First-principles data

orthorhombic Sr3CoRh2Ir3Ge6 (space group F222) by DFT (r2SCAN) → mean interatomic distance between cobalt and its 4 nearest neighbouring atoms 2.378 Å